## Ag2InSn in P4/mmm
r²SCAN results
formation energy: 0.1 eV per atom

## CN2Ti3 in P-3m1
PBEsol+SOC results
formation energy: -1.6 eV per atom

## AsBrCa2 in R-3m
PBEsol results
formation energy: -1.6 eV per atom

## BeHgS2 in P-4m2
PET-MAD-S 1.6 (machine-learned potential) results
formation energy: -0.7 eV per atom

## AsLi2PZn2 in P-4m2, 1 + 1 superlattice
LDA results
formation energy: -0.5 eV per atom

## C2HfSi in P-4m2
PBEsol results
formation energy: 0.0 eV per atom

## Al2Ge2Sr in P-3m1
PBE results
formation energy: -0.4 eV per atom

## Pt2Si3 in P-3m1
PBEsol results
formation energy: -0.4 eV per atom

## LiPt5 in P6/mmm
revPBE results
formation energy: -0.1 eV per atom

## As2GeMg in P3m1
r²SCAN results
remark: doubtful
formation energy: -0.2 eV per atom

## ordered Hf0.25Zr0.75N in Pm-3m
PBEsol results
formation energy: -2.0 eV per atom

## WMoGe in P3m1
r²SCAN results
formation energy: 0.4 eV per atom

## ordered Mg0.5Hg0.5S in P-4m2
r²SCAN results
remark: doubtful: it includes the strain energy of another functional's geometry
formation energy: -0.9 eV per atom

## CNTi2 in R-3m
r²SCAN results
formation energy: -1.5 eV per atom

## marcasite-type FeSe2 in Pnnm
PBEsol results
formation energy: -0.5 eV per atom
expt.: formation enthalpy -108.7 kJ/mol (298 K)

## PtZn in Pm-3m
PBE results
formation energy: -0.5 eV per atom